## Sn4S6TeSe (R3m)
PBE results
bulk modulus: 35 GPa